Calculated properties

compound & space group & method & result \\
\hline
ordered BaGa₁.₅Al₀.₅ & Cm & r2SCAN meta-GGA & mean Bader charge on barium atoms 1.11 e; mean Bader charge on gallium atoms -0.78 e; mean Bader charge on aluminum atoms 0.11 e \\
La(SeO₄)F & C2/m & r2SCAN meta-GGA & mean Bader charge on lanthanum atoms 2.36 e; mean Bader charge on selenium atoms 3.04 e; mean Bader charge on oxygen atoms -1.16 e; mean Bader charge on fluorine atoms -0.77 e \\
Ca2PdPtSn4 & Amm2 & r2SCAN meta-GGA & mean Bader charge on calcium atoms 1.39 e; mean Bader charge on palladium atoms -1.02 e; mean Bader charge on platinum atoms -1.47 e; mean Bader charge on tin atoms -0.07 e \\
ZrPdP & Pnma & r2SCAN meta-GGA & mean Bader charge on zirconium atoms 1.60 e; mean Bader charge on palladium atoms -0.49 e; mean Bader charge on phosphorus atoms -1.11 e \\
Ni₉Zn₂Sn & P4/mmm & r2SCAN meta-GGA & mean Bader charge on nickel atoms -0.14 e; mean Bader charge on zinc atoms 0.32 e; mean Bader charge on tin atoms 0.59 e \\
Ba₄La₄Cu₄O₉(BO₃)₃ & Pmm2 & r2SCAN+U & mean Bader charge on barium atoms 1.58 e; mean Bader charge on lanthanum atoms 2.14 e; mean Bader charge on copper atoms 0.98 e; mean Bader charge on boron atoms 2.39 e; mean Bader charge on oxygen atoms -1.44 e \\
CuScSe2 & C2/m & r2SCAN meta-GGA & mean Bader charge on copper atoms 0.41 e; mean Bader charge on scandium atoms 1.77 e; mean Bader charge on selenium atoms -1.09 e \\
Sr₂NiZn₃ & Pmm2 & r2SCAN meta-GGA & mean Bader charge on strontium atoms 1.33 e; mean Bader charge on nickel atoms -0.88 e; mean Bader charge on zinc atoms -0.60 e \\
CsCl-type DyCd & - & r2SCAN meta-GGA & mean Bader charge on dysprosium atoms 1.37 e; mean Bader charge on cadmium atoms -1.37 e \\
BiIrTe & P2₁/c & r2SCAN+rVV10 & mean Bader charge on bismuth atoms 0.51 e; mean Bader charge on iridium atoms -0.59 e; mean Bader charge on tellurium atoms 0.08 e \\
CaAl4Si2O11 & Cc & r2SCAN meta-GGA & mean Bader charge on calcium atoms 1.64 e; mean Bader charge on aluminum atoms 2.59 e; mean Bader charge on silicon atoms 3.32 e; mean Bader charge on oxygen atoms -1.69 e \\
La₂CuPdO₆ & P2₁/c & r2SCAN+U & mean Bader charge on lanthanum atoms 2.16 e; mean Bader charge on copper atoms 1.25 e; mean Bader charge on palladium atoms 1.42 e; mean Bader charge on oxygen atoms -1.17 e \\
CsBaCuF6 & C2/m & r2SCAN meta-GGA & mean Bader charge on cesium atoms 0.94 e; mean Bader charge on barium atoms 1.73 e; mean Bader charge on copper atoms 1.68 e; mean Bader charge on fluorine atoms -0.72 e \\
Ni₄GeB & C2/c & r2SCAN meta-GGA & mean Bader charge on nickel atoms 0.01 e; mean Bader charge on germanium atoms 0.12 e; mean Bader charge on boron atoms -0.18 e \\
La3AlSe2 & Immm & r2SCAN+rVV10 & mean Bader charge on lanthanum atoms 1.44 e; mean Bader charge on aluminum atoms -1.46 e; mean Bader charge on selenium atoms -1.44 e \\
La₃Co₃Zn & Cmcm & r2SCAN meta-GGA & mean Bader charge on lanthanum atoms 1.06 e; mean Bader charge on cobalt atoms -0.87 e; mean Bader charge on zinc atoms -0.56 e \\